Computed values

compound  space group  case  functional  remark  result
Au₄In₅Sn₃  Cm, monoclinic  point defect Ga_In (site 3 of 5), 1 in 15  r²SCAN  -  mean density of states in a window of roughly ±0.4 eV centred on EF 0.324 states/eV per atom
Nb3Mo9S6AsSe17  P31m  -  r²SCAN  -  mean density of states in a window of roughly ±0.4 eV centred on EF 0.318 states/eV per atom
Ti₂NbB₄  Immm, orthorhombic  point defect Zr_Nb, 1 in 5  LDA  -  mean density of states in a window of roughly ±0.4 eV centred on EF 0.339 states/eV per atom
Sc₄C₂Bi  R3̄m, rhombohedral  point defect W_Sc (site 2 of 2), 6.25% W  PBEsol  -  mean density of states in a window of roughly ±0.4 eV centred on EF 0.619 states/eV per atom
Ni₄Al  C2/m, monoclinic  point defect Sn_Al, 1 in 6  r²SCAN  -  mean density of states in a window of roughly ±0.4 eV centred on EF 1.269 states/eV per atom
Ba₂Mg₄Sn₃Bi  P4̄m2, tetragonal  -  BEEF-vdW  -  mean density of states in a window of roughly ±0.4 eV centred on EF 0.209 states/eV per atom
VSb2Se4  P-1  W substituting for V (site 1 of 2), 1 in 4  r2SCAN+rVV10  -  mean density of states in a window of roughly ±0.4 eV centred on EF 0.332 states/eV per atom; spin polarization near the Fermi level 54.25 %; total spin magnetic moment of the cell 6.986 Bohr magnetons; largest on-site spin moment 2.550 Bohr magnetons
Sc₈C₃Se₃O  R3̄m, rhombohedral  -  LDA  -  mean density of states in a window of roughly ±0.4 eV centred on EF 0.416 states/eV per atom
Ta3Si5C8  P3m1  Nb substituting for Ta (site 1 of 3), 11.1% Nb  r²SCAN  -  mean density of states in a window of roughly ±0.4 eV centred on EF 0.285 states/eV per atom
Mg5RhHg  C2/m  -  LDA  -  mean density of states in a window of roughly ±0.4 eV centred on EF 0.421 states/eV per atom
ordered ScAs₀.₂₅Sb₀.₇₅  Cmmm, orthorhombic  point defect Se_Sb (site 2 of 2), 1 in 12  HSE06  -  mean density of states in a window of roughly ±0.4 eV centred on EF 0.146 states/eV per atom
Zr₅P₂Se₄  C2/m, monoclinic  -  HISS  -  mean density of states in a window of roughly ±0.4 eV centred on EF 0.248 states/eV per atom
Ti6Ir7Al16  Fm-3m  Zn substituting for Al (13-fold site), 1 in 16  SOGGA  doubtful  mean density of states in a window of roughly ±0.4 eV centred on EF 0.612 states/eV per atom
CaY₂ZrAs₄  P2/m, monoclinic  -  SOGGA  -  mean density of states in a window of roughly ±0.4 eV centred on EF 0.189 states/eV per atom
Ba2Ag4Bi3Sb  C222  Mn substituting for Bi (5-fold site), 1 in 9  r²SCAN  -  mean density of states in a window of roughly ±0.4 eV centred on EF 0.305 states/eV per atom; spin polarization near the Fermi level -2.60 %; total spin magnetic moment of the cell 4.843 Bohr magnetons; largest on-site spin moment 4.485 Bohr magnetons
Zr5Pb3Sb  P63/mcm  neutral Zr vacancy (7-fold site), 36-atom cell  HISS  -  mean density of states in a window of roughly ±0.4 eV centred on EF 0.437 states/eV per atom